First-principles data

GFN1-xTB (tight binding) run on Si2CN4 (space group Aea2), -2.4% uniaxial strain along [100] finished: E_strained − E_unstrained = 3.116 meV per atom, applied uniaxial stress (σ > 0 for tension) = -2.866 GPa
PET-OMat-S (machine-learned potential) run on CsKRb2Li4Te4 (space group I4mm), +1.5% biaxial strain in the (001) plane finished: E_strained − E_unstrained = 1.435 meV per atom, avg. in-plane stress (+ = tension) = 0.462 GPa
PBEsol run on ordered Cd2Sn0.5Ge0.5O4 (space group C2/m, #12), biaxial ε∥ = +1%, (010) plane finished: E_strained − E_unstrained = 1.607 meV per atom, avg. in-plane stress (+ = tension) = 1.945 GPa
LDA run on Be4Se3O (space group P-43m), -1% uniaxial strain along [110] finished: E_strained − E_unstrained = 0.768 meV per atom, applied uniaxial stress (σ > 0 for tension) = -1.843 GPa
r²SCAN run on ordered Cs0.5Rb0.5LiZnO2 (space group C222, #21), +1% [001] uniaxial strain finished: E_strained − E_unstrained = 0.529 meV per atom, applied uniaxial stress (σ > 0 for tension) = 1.158 GPa
PBEsol run on MgAg2SnSe4 (space group I-42m), +0.5% biaxial strain in the (100) plane finished: E_strained − E_unstrained = 0.134 meV per atom, avg. in-plane stress (+ = tension) = 0.166 GPa
OFR2 run on 2H-BaNiO3 (space group P63/mmc), -3% uniaxial strain along [0001], other dimensions held finished: E_strained − E_unstrained = 10.35 meV per atom, applied uniaxial stress (σ > 0 for tension) = -8.504 GPa
r²SCAN+rVV10+SOC run on In2Ga2PAs3 (space group P3m1), +3.6% uniaxial strain along [0001] finished: E_strained − E_unstrained = 12.59 meV per atom, applied uniaxial stress (σ > 0 for tension) = 4.496 GPa
r²SCAN run on SrCuSeF (space group P4/nmm), -1% uniaxial strain along [110] finished: E_strained − E_unstrained = 0.374 meV per atom, applied uniaxial stress (σ > 0 for tension) = -0.663 GPa
r²SCAN run on ilmenite CdSnO3 (space group R-3, #148), biaxial ε∥ = -1.2%, (10-10) plane finished: E_strained − E_unstrained = 2.585 meV per atom, avg. in-plane stress (+ = tension) = -2.665 GPa
LDA run on ordered Mg0.4Hg0.2Zn0.4Te (space group R3m, #160), under +2.25% shear between [0001] and [11-20] finished: E_strained − E_unstrained = 0.551 meV per atom, stress in shear = 0.251 GPa
PBEsol+D3(BJ) run on stannite CuZn2InS4 (space group I-42m, #121), +2.4% [110] uniaxial strain finished: E_strained − E_unstrained = 2.562 meV per atom, applied uniaxial stress (σ > 0 for tension) = 1.768 GPa